* N on S's site in free-standing monolayer MoS2 (2H) under 4% biaxial tension: HSE lowest-energy charge state for a mid-gap Fermi level 0.00 e, largest stable q (signed) 0.00 e, lowest stable charge state -1 e
* Rh on W's site in free-standing monolayer 2H-WS2: rev-vdW-DF2 lowest-energy charge state for a mid-gap Fermi level 0.00 e